DFT results

[r²SCAN] Hf-Mn-Co compound Hf2MnCo2 (space group Immm, orthorhombic): absolute value of eQV_zz/h at the manganese nucleus = 68.1 MHz, highest-frequency Mn NQR line = 20.0 MHz, V_zz at the Co nucleus = 3.29 ×10²¹ V/m², EFG asymmetry parameter η at the Co site = 0.20, absolute value of eQV_zz/h at the cobalt nucleus = 33.4 MHz, highest-frequency Co NQR line = 7.13 MHz
[r²SCAN] Mg-Ag-Ga compound Mg3Ag4Ga (space group I4/mmm, tetragonal): energy width ΔE of the hyperbolic window = 0.00 eV, ⟨ε_2^inter⟩ (800–2500 nm) = 29
[r2SCAN+rVV10] La6AsSe5 (space group C2/m, monoclinic): reflectivity at 450 nm = 18 %, reflectivity at 550 nm = 16 %, reflectivity at 633 nm = 15 %, reflectivity at 650 nm = 19 %
[r²SCAN] scandium nickel silicide (Sc2Ni2Si3) (space group Cmcm, orthorhombic): shortest Ni–Si bond length = 2.29 Å, shortest Sc–Si bond length = 2.73 Å
[r2SCAN+rVV10] Rb2CdGeI6 (space group R-3, rhombohedral): avg. Bader vol. (Rb) = 31.7 Å³, avg. Bader vol. (Cd) = 18.7 Å³, avg. Bader vol. (Ge) = 18.9 Å³, avg. Bader vol. (I) = 49.6 Å³
[r²SCAN] Zr-Co-Cu compound Zr6CoCu (space group I4/mmm, tetragonal): reflectivity at 450 nm = 54 %, reflectivity at 550 nm = 58 %, reflectivity at 633 nm = 63 %, reflectivity at 650 nm = 63 %
[r²SCAN] lithium ruthenium oxide (LiRu3O8) (space group P21/c, monoclinic): volume = 10.5 Å³ per atom
[r²SCAN] manganese aluminum germanide (Mn4AlGe) (space group Pmc21, orthorhombic) (remark: metallic, and in good metals electrons carry most of the heat): ratio of bulk to shear moduli (K/G) = 1.33, longitudinal speed of sound = 5.10 km/s, sound velocity v_T (shear mode) = 3.12 km/s, Debye sound velocity v_D = 3.45 km/s, θ_Debye = 424 K, κ_min = 1.1 W/mK
[HSE] NiSiF6 (space group R-3, rhombohedral): theoretical E_g = 6.39 eV
[r²SCAN] lithium gadolinium tungsten oxide (LiGdW2O8) (space group P-1, triclinic): Gd 5d electron count per atom (filled states) = 1.1, barycentre of the filled part of the Gd 5d band referenced to the valence band edge E_v = -2.90 eV, Gd 4f electron count per atom (filled states) = 7.1, barycentre of the filled part of the Gd 4f band referenced to the valence band edge E_v = -2.21 eV, W 5d electron count per atom (filled states) = 3.1, barycentre of the filled part of the W 5d band referenced to the valence band edge E_v = -3.88 eV
[r2SCAN+rVV10] cesium mercury bromide (Cs2Hg3Br8) (space group Cm, monoclinic): hull distance = 30 meV per atom, cohesive energy per atom = 2.21 eV/atom, ρ_calc = 5.26 g/cm^3, formation energy per atom including spin-orbit coupling = -1.009 eV/atom
[r²SCAN] G-phase Mg6Ni16Ge7: real part of the dielectric function at 633 nm = -9.2, Im(ε) at 633 nm = 15
[r²SCAN] manganese palladium silicide (Mn3Pd12Si) (space group P4/mmm, tetragonal): avg. Bader vol. (Mn) = 10.9 Å³, avg. Bader vol. (Pd) = 15.8 Å³, avg. Bader vol. (Si) = 12.1 Å³
[r2SCAN+SOC] Sr2GeCl6 (space group P21/c, monoclinic): VB spin splitting = 0.00 meV, spin-splitting parameter α of the valence band = 0.00 eV Å, spin splitting of the conduction band = 0.00 meV, conduction-band spin-splitting constant α = 0.00 eV Å
[r2SCAN+U] BaMnF4 (space group Cmc21): elastic modulus c44 = 21.4 GPa, elastic modulus c55 = 36.5 GPa, elastic modulus c66 = 23.2 GPa
[r2SCAN+rVV10] Rb3Ce2PuTe6 (space group C2/m): ΔE_f = -1.59 eV/atom
[r²SCAN] barium zinc gallium germanide (Ba2Zn4Ga3Ge) (space group P-4m2, tetragonal): shortest Zn–Ga bond length = 2.63 Å, shortest Zn–Ge bond length = 2.65 Å, shortest Ba–Zn bond length = 3.43 Å
[r²SCAN] Y-Ni-Rh compound Y2NiRh (space group Amm2, orthorhombic): average Y Bader charge = 1.56 e, average Ni Bader charge = -1.33 e, average Rh Bader charge = -1.80 e
[r²SCAN] ZrPd8Bi2 (space group P-1): density of states at the Fermi energy including spin-orbit interaction = 0.47 per eV per atom
[r²SCAN] scandium ruthenium germanide (Sc3RuGe3) (space group C2/m, monoclinic): Sc 3d partial density of states at the Fermi level per eV per Sc atom = 0.56, Ru 4d partial density of states at the Fermi level per eV per Ru atom = 0.46, Ge 4s partial density of states at the Fermi level per eV per Ge atom = 0.012, Ge 4p partial density of states at the Fermi level per eV per Ge atom = 0.17
[r2SCAN+rVV10] Rb2HgUCl6 (space group P21/m): theoretical E_g = 1.06 eV
[r2SCAN+U] NiGe(BO3)2 (space group R-3, rhombohedral): hull distance = 0.0 meV per atom, ρ_calc = 4.82 g/cm^3
[r²SCAN] Y8PSe4S3 (space group R-3m): position of the reflectivity dip = 430 nm, dip reflectance = 12 %
[r²SCAN] Zr-Fe-Ir compound Zr8FeIr3 (space group C222, orthorhombic): average Zr Bader charge = 1.10 e, average Fe Bader charge = -1.55 e, average Ir Bader charge = -2.43 e